Calculated properties

Ag₂ZnSnSTe₃ [Cm] was studied in r2SCAN (remark: without LO-TO splitting), where its ω_max(Γ) equals 286 cm^-1. Ga2B2AsBi3 [C2] was studied in r2SCAN, where its electronic density of states near the Fermi level (within about 0.4 eV) equals 0.037 states/eV per atom, its highest Gamma-point phonon wavenumber of the calculated cell equals 542.5 cm^-1 and its enthalpy of mixing ΔH_mix from the I4̄2m end members Ga₄AsBi₃ and B₄AsBi₃ equals 64.73 meV atom⁻¹. Within rMS-RPBEl, K₂Ag₂TiSe₄ [C222] (remark: doubtful) is found to have an electron effective mass m* of 1.08 mₑ. Within r2SCAN, CuInSiS₄ [I4̄] (with the lattice vectors of CuInSiSe₄) is found to have a static k value of 10.1.